First-principles data

compound, symmetry, theory, decomposition energy per H2 released [eV per molecule], first-step weight loss due to H2 release [%]
CaSr2H6, Pnma, DFT-r2SCAN, 1.96, 2.73